Simulation summary

Compound, Case, Method, Remark, Result
O at the Ir(111)/TiN(111) coincidence interface with N-terminated TiN, "Γ = 1/1.02 atoms/nm², 16:13 interface supercell, twisted by 13.9°, TiN lattice strained 0.8% and 0.8%", PBEsol, "not checked against measurements; an idealized interface, with no sites tried inside the TiN", "segregation energy at the most stable site, relative to a substitutional site in bulk Ir (negative = favorable segregation) -2.46 eV"
Cl segregated at the Σ9 (221)[1-10] symmetric tilt grain boundary in fcc Ir, "X_Ir substitutional at the GB, distance to GB plane 0.7 Å, one X atom per 0.89 nm²", r²SCAN, this method missed its lab check, E_seg vs. substitutional solute in bulk Ir (E_seg < 0: segregation favored) -1.49 eV